Calculated properties

When an N vacancy with added H near the interface of Si3N4 on Si(001) (2.1 Å into the amorphous Si3N4 from interface 1) is calculated with HSE06 (remark: one site in one model; includes a wider rearrangement of the stack; the defect moves or rebonds away from this site; not checked against measurements), the binding energy (positive if bound) relative to interstitial H 4.3 Å into the amorphous Si3N4 (Fermi level at the CBM of Si) is 3.31 eV.